DFT results

Calculations on the aqueous cleavage of the Si-O bond of Si(OH)3-OB(OH)3⁻ (a cluster model of borosilicate glass) by HF with H3O⁺ (associative route in 1 M pre-associated etchant with 3 extra explicit solvent waters, an alternative to the lowest-lying route located) with ωB97M-V/SMD//B3LYP-D4 (remark: this method missed its lab check) yield an overall free-energy barrier ΔG‡ (25 °C, largest climb from the reactants or any earlier minimum) of 53.9 kJ mol⁻¹. Calculations on the aqueous cleavage of the Si-O bond of Si(OH)-O at a corner of the cube Si8O12, whose other corners bear H (a cluster model of SiO2) by F⁻ (3 further explicit waters, etchant at 1 mol/L, associative path) with LC-ωPBE-D3(BJ)/SMD//B3LYP-D4 (remark: this method missed its lab check; B3LYP-D4 and ωB97M-V disagree, so the saddle may be misplaced) yield an overall free-energy barrier ΔG‡ (25 °C, largest climb from the reactants or any earlier minimum) of 117.9 kJ mol⁻¹ and a log10 of the Eyring rate constant per bond (s⁻¹) at 25 °C and 1 M etchant of -7.9. Calculations on the aqueous cleavage of the Si-C bond of SiF3-CH3 (a cluster model of a low-k organosilicate) by F⁻ (4 further explicit waters, etchant at 1 mol/L, an alternative to the lowest path found, associative path) with ωB97M-V/C-PCM//B3LYP-D4 (remark: this method missed its lab check; a structure keeps a stray imaginary mode) yield an overall free-energy barrier ΔG‡ (25 °C, largest climb from the reactants or any earlier minimum) of 146.1 kJ mol⁻¹. Calculations on B-N bond breaking by HF(aq) plus H3O⁺(aq) in SiBN modeled as a B(OH)2-NHSiH3 cluster (associative reaction path, 1 M etchant as a preformed complex, 3 added explicit waters) with PBE0-D3(BJ)/SMD//B3LYP-D4 (remark: this method missed its lab check) yield an overall free-energy barrier ΔG‡ (25 °C, largest climb from the reactants or any earlier minimum) of 41.0 kJ mol⁻¹ and a base-10 logarithm of the per-bond Eyring rate in s⁻¹ at 25 °C and a pre-associated etchant concentration of 1 mol L⁻¹ of 5.6. With LC-ωPBE-D3(BJ)/SMD//B3LYP-D4, we obtain for aqueous-phase Si–Si bond scission by water (aided by HF) in the Si(OH)3-SiH3 cluster model of Si (3 additional explicit water molecules, 1 M etchant, associative mechanism) (remark: this method missed its lab check) an overall free-energy barrier ΔG‡ (25 °C, largest climb from the reactants or any earlier minimum) of 120.0 kJ mol⁻¹ and a log10 of the Eyring rate constant per bond (s⁻¹) at 25 °C and 1 M etchant of -8.2. Calculations on HF2⁻-induced splitting of SiF3-OSiH3 (SiO2 model cluster) at its Si–O bond under aqueous conditions (3 additional explicit H₂O, etchant at 1 mol L⁻¹, alternative pathway (associative) rather than the lowest found) with ωB97M-V/SMD//B3LYP-D4 (remark: this method missed its lab check; rough, as a constrained structure stands in for a saddle) yield an overall free-energy barrier ΔG‡ (25 °C, largest climb from the reactants or any earlier minimum) of 31.0 kJ mol⁻¹. Calculations on Si–H bond cleavage in Si(OH)F2-H by F⁻ in aqueous solution (3 additional explicit H₂O, etchant at 1 mol L⁻¹, alternative pathway (associative) rather than the lowest found) with ωB97M-V/C-PCM//B3LYP-D4 (remark: this method missed its lab check) yield an overall free-energy barrier ΔG‡ (25 °C, largest climb from the reactants or any earlier minimum) of 106.8 kJ mol⁻¹. Calculations on the breaking of the Si-Ge bond in a cluster model of SiGe, Si(GeH3)(OH)2-GeH3, on reaction with HCl in the aqueous phase (3 additional explicit water molecules, 1 M preassociated etchant, direct pathway without adduct formation) with LC-ωPBE-D3(BJ)/SMD//B3LYP-D4 (remark: this method missed its lab check; ωB97M-V's barriers for Ge and SiGe are far above those from measured etch rates) yield an overall free-energy barrier ΔG‡ (25 °C, largest climb from the reactants or any earlier minimum) of 110.2 kJ mol⁻¹ and a base-10 logarithm of the per-bond Eyring rate in s⁻¹ at 25 °C and a pre-associated etchant concentration of 1 mol L⁻¹ of -6.5. With PBE0-D3(BJ)/SMD//B3LYP-D4, we obtain for the aqueous cleavage of the Sn-O bond of Sn(OH)3-OSn(OH)2CH3 (a cluster model of a tin-oxo resist) by HF2⁻ (with 3 more explicit water molecules and 1 mol dm⁻³ etchant, entering group attaches to the metal first, not the most favourable route found) (remark: this method missed its lab check; the metal has fewer neighbors than in many solids, so may react far more easily than its film; the metal may hold too few waters; ωB97M-V's barriers on metals are below measured ones; forms with a further bridge, which can be much lower, were left out) an overall free-energy barrier ΔG‡ (25 °C, largest climb from the reactants or any earlier minimum) of 52.8 kJ mol⁻¹. Calculations on the aqueous oxidation of the Si-H bond of Si(OSiH3)(SiH3)(OH)-H (a cluster model of silicon with oxygen) by HO2⁻ (3 further explicit waters, etchant at 1 mol/L, multistep oxidation) with r²SCAN-D4/SMD//B3LYP-D4 (remark: this method missed its lab check) yield an overall free-energy barrier ΔG‡ (25 °C, largest climb from the reactants or any earlier minimum) of 37.3 kJ mol⁻¹ and a log10 of the Eyring rate constant per bond (s⁻¹) at 25 °C and 1 M etchant of 6.3. Calculations on the aqueous cleavage of the Si-Si bond of Si(OH)-Si under the dimer of a nine-atom cage cut from Si(100) and capped with H (a cluster model of silicon) by HF (3 further explicit waters, etchant at 1 mol/L, associative path) with PBE0-D3(BJ)/SMD//B3LYP-D4 (remark: this method missed its lab check) yield an overall free-energy barrier ΔG‡ (25 °C, largest climb from the reactants or any earlier minimum) of 78.4 kJ mol⁻¹ and a log10 of the Eyring rate constant per bond (s⁻¹) at 25 °C and 1 M etchant of -0.9. Calculations on the aqueous-phase reaction of F⁻ with Si(SiH3)2F-SiH3 (Si cluster model) that breaks the Si-Si bond (3 additional explicit water molecules, 1 M etchant, associative mechanism) with r²SCAN-D4/SMD//B3LYP-D4 (remark: this method missed its lab check) yield an overall free-energy barrier ΔG‡ (25 °C, largest climb from the reactants or any earlier minimum) of 71.7 kJ mol⁻¹ and a log10 of the Eyring rate constant per bond (s⁻¹) at 25 °C and 1 M etchant of 0.2.